formula & space group & system & functional & remark & ²⁷Al isotropic hyperfine coupling constant [MHz] & axial part b of the aluminum-27 hyperfine interaction (A∥ = A_iso + 2b) [MHz] \\
\hline
wurtzite aluminum nitride & P6_3mc & Ni_Al, charge -2, spin 1/2, about Cs symmetry, nucleus: Al with 4 N at 1.88 to 1.89 Å, 5.06 Å from the atom with the most spin & HSE06 & the isotropic part lacks core polarization & 3.49 & 0.43 \\